Calculated properties

* SrLaCoO4 (I4mm): r2SCAN+U and r2SCAN Raman shift of the strongest line 325 cm⁻¹, percentage share of the strongest Raman line in the spectrum's area 49, Raman scattering efficiency of the most intense mode 4800 ×10⁻⁹ per cm per sr, Raman efficiency summed over all modes 9800 ×10⁻⁹ per cm per sr, directionally averaged high-frequency permittivity 5.54
* CaC6 (R-3m): HSE06 + SOC n_i(300 K) 8.1e+21 cm⁻³, n_i(600 K) 8.1e+21 cm⁻³, n_i(900 K) 8.2e+21 cm⁻³
* Ba2SrCa3Te6 (C2/m), valence-band holes: HSE06 + SOC thermopower S with 1e+18 carriers/cm³ at 900 K 603 μV/K, thermopower S with 1e+19 carriers/cm³ at 900 K 406 μV/K, thermopower S with 1e+20 carriers/cm³ at 900 K 217 μV/K, thermopower S with 1e+21 carriers/cm³ at 900 K 69 μV/K
* KAgSe (P4/nmm): r2SCAN+rVV10 (remark: without LO-TO splitting) highest-frequency Γ mode without LO–TO splitting 154 cm⁻¹
* chalcopyrite CdSnAs2 (I-42d): r2SCAN+rVV10 1D u_rms(Cd) at 298 K 0.136 Å, 1D u_rms(Sn) at 298 K 0.106 Å, 1D u_rms(As) at 298 K 0.110 Å
* Cd2SiAs4 (Pnma): r2SCAN slope of the CB edge energy vs. temperature at T = 300 K in a fixed cell -0.24 meV/K, fixed-lattice zero-point renormalisation of the conduction band edge -31 meV, electron–phonon renormalisation of the conduction band minimum at 300 K with fixed lattice parameters -85 meV
* CaGe(SO4)3 (R3c): r2SCAN ω_max 1378 cm⁻¹, phonon band center 521 cm⁻¹, first-moment Debye temperature 999 K, largest phonon DOS gap 165 cm⁻¹, zero-point vibrational energy 96.8 meV per atom, heat capacity per unit mass at constant volume and 298 K 0.668 J/g·K
* PtP2 (Pnnm): r2SCAN square root of the a-axis mean-square displacement of Pt at 298 K 0.049 Å, root-mean-square displacement of platinum atoms along b at 298 K 0.047 Å, Pt c-axis RMS displacement at 298 K 0.050 Å, square root of the a-axis mean-square displacement of P at 298 K 0.057 Å, root-mean-square displacement of phosphorus atoms along b at 298 K 0.055 Å, P c-axis RMS displacement at 298 K 0.058 Å